{"compound": "orthorhombic V3IrPt2", "space_group": "#74", "method": "r²SCAN", "product of resistivity and electron mean free path along the least favourable axis [×10⁻¹⁶ Ω m²]": 20.8, "current spin polarisation P [%]": -6}
{"compound": "trigonal BaSrAu", "space_group": "#156", "method": "r²SCAN+rVV10", "product of resistivity and electron mean free path along the least favourable axis [×10⁻¹⁶ Ω m²]": 25.0, "current spin polarisation P [%]": -4}
{"compound": "orthorhombic La3Zn4In4", "space_group": "#71", "method": "r²SCAN", "product of resistivity and electron mean free path along the least favourable axis [×10⁻¹⁶ Ω m²]": 31.4, "current spin polarisation P [%]": 2}
{"compound": "EuOs2P2", "space_group": "I4/mmm", "method": "r²SCAN", "product of resistivity and electron mean free path along the least favourable axis [×10⁻¹⁶ Ω m²]": 19.1, "current spin polarisation P [%]": -12}
{"compound": "tetragonal Y2Pd4ZnAl3", "space_group": "#115", "method": "r²SCAN", "product of resistivity and electron mean free path along the least favourable axis [×10⁻¹⁶ Ω m²]": 20.1}
{"compound": "tetragonal La2Pt3Al4Si", "space_group": "#115", "method": "r²SCAN", "product of resistivity and electron mean free path along the least favourable axis [×10⁻¹⁶ Ω m²]": 54.8}
{"compound": "orthorhombic Pd2CrSe2", "space_group": "#72", "method": "r²SCAN", "product of resistivity and electron mean free path along the least favourable axis [×10⁻¹⁶ Ω m²]": 62.1}
{"compound": "rhombohedral AsTe3", "space_group": "#166", "method": "r²SCAN+rVV10", "product of resistivity and electron mean free path along the least favourable axis [×10⁻¹⁶ Ω m²]": 7.32}
{"compound": "tetragonal VAuAl", "space_group": "#129", "method": "r²SCAN", "product of resistivity and electron mean free path along the least favourable axis [×10⁻¹⁶ Ω m²]": 85.5}
{"compound": "rhombohedral La8As3Se4S", "space_group": "#166", "method": "r²SCAN+rVV10", "product of resistivity and electron mean free path along the least favourable axis [×10⁻¹⁶ Ω m²]": 23.6}
{"compound": "triclinic CuSc6Br10", "space_group": "#2", "method": "r²SCAN+rVV10", "product of resistivity and electron mean free path along the least favourable axis [×10⁻¹⁶ Ω m²]": 93.8}
{"compound": "tetragonal YSc2GeC", "space_group": "#123", "method": "r²SCAN", "product of resistivity and electron mean free path along the least favourable axis [×10⁻¹⁶ Ω m²]": 20.4}
{"compound": "monoclinic Y2Sc3Ru2", "space_group": "#12", "method": "r²SCAN", "product of resistivity and electron mean free path along the least favourable axis [×10⁻¹⁶ Ω m²]": 29.5}
{"compound": "Ti4Nb3", "space_group": "I4/mmm", "method": "r²SCAN", "product of resistivity and electron mean free path along the least favourable axis [×10⁻¹⁶ Ω m²]": 36.3}
{"compound": "Zr4NiAu", "space_group": "P4/mcc", "method": "r²SCAN", "product of resistivity and electron mean free path along the least favourable axis [×10⁻¹⁶ Ω m²]": 25.2}
{"compound": "rhombohedral Y2CrFe", "space_group": "#160", "method": "r²SCAN", "product of resistivity and electron mean free path along the least favourable axis [×10⁻¹⁶ Ω m²]": 451}
{"compound": "hexagonal LaPdCu", "space_group": "#187", "method": "r²SCAN", "product of resistivity and electron mean free path along the least favourable axis [×10⁻¹⁶ Ω m²]": 22.0}
{"compound": "triclinic Ag6Al5", "space_group": "#2", "method": "r²SCAN", "product of resistivity and electron mean free path along the least favourable axis [×10⁻¹⁶ Ω m²]": 17.8}
{"compound": "rhombohedral Ba6RhS", "space_group": "#148", "method": "r²SCAN", "product of resistivity and electron mean free path along the least favourable axis [×10⁻¹⁶ Ω m²]": 81.9, "current spin polarisation P [%]": -28}
{"compound": "orthorhombic La2Pd3Al2", "space_group": "#63", "method": "r²SCAN", "product of resistivity and electron mean free path along the least favourable axis [×10⁻¹⁶ Ω m²]": 31.5}
{"compound": "orthorhombic Li2Tl", "space_group": "#63", "method": "r²SCAN", "product of resistivity and electron mean free path along the least favourable axis [×10⁻¹⁶ Ω m²]": 20.6}
{"compound": "monoclinic Y2PtAl", "space_group": "#11", "method": "r²SCAN", "product of resistivity and electron mean free path along the least favourable axis [×10⁻¹⁶ Ω m²]": 34.3}
{"compound": "HoCr2Si2", "space_group": "I4/mmm", "method": "r²SCAN", "product of resistivity and electron mean free path along the least favourable axis [×10⁻¹⁶ Ω m²]": 26.0}
{"compound": "orthorhombic Ba2SrGe2", "space_group": "#71", "method": "r²SCAN", "product of resistivity and electron mean free path along the least favourable axis [×10⁻¹⁶ Ω m²]": 327}
{"compound": "monoclinic InMo6Te6", "space_group": "#12", "method": "r²SCAN+rVV10", "product of resistivity and electron mean free path along the least favourable axis [×10⁻¹⁶ Ω m²]": 399}
{"compound": "orthorhombic Y6BiAs4", "space_group": "#63", "method": "r²SCAN+rVV10", "product of resistivity and electron mean free path along the least favourable axis [×10⁻¹⁶ Ω m²]": 107}
{"compound": "tetragonal FeCo3", "space_group": "#139", "method": "r²SCAN", "product of resistivity and electron mean free path along the least favourable axis [×10⁻¹⁶ Ω m²]": 8.75, "current spin polarisation P [%]": 52}
{"compound": "orthorhombic Hf2Fe2Al", "space_group": "#71", "method": "r²SCAN", "product of resistivity and electron mean free path along the least favourable axis [×10⁻¹⁶ Ω m²]": 38.9}
{"compound": "Ba2Cu2SbO6", "space_group": "C2/m", "method": "r²SCAN+U", "product of resistivity and electron mean free path along the least favourable axis [×10⁻¹⁶ Ω m²]": 796, "current spin polarisation P [%]": -100}
{"compound": "CaYRhGa", "space_group": "Amm2", "method": "r²SCAN", "product of resistivity and electron mean free path along the least favourable axis [×10⁻¹⁶ Ω m²]": 19.1}
{"compound": "orthorhombic Sc3Zn3Al", "space_group": "#44", "method": "r²SCAN", "product of resistivity and electron mean free path along the least favourable axis [×10⁻¹⁶ Ω m²]": 27.8, "current spin polarisation P [%]": -8}
{"compound": "tetragonal Ca5Ge3H", "space_group": "#140", "method": "r²SCAN", "product of resistivity and electron mean free path along the least favourable axis [×10⁻¹⁶ Ω m²]": 84.5, "current spin polarisation P [%]": -70}